Simulation summary

## BN (Fmm2)
PET-MAD-S 1.6 (machine-learned potential) results
remark: doubtful: it includes the strain energy of another functional's geometry
ΔHf: -1.4 eV/atom
experiment: BN (phase not stated): formation enthalpy = -60.7 kcal/mol (powder, 298 K, combustion calorimetry)

## lutetium nickel borocarbide (LuNi2B2C) (I4/mmm), neutral carbon vacancy defect, periodic cell with 30 atoms
GGA-PBE results
near-Fermi-level density of states (DOS, window half-width ≈ 0.4 eV): 0.396 states/eV per atom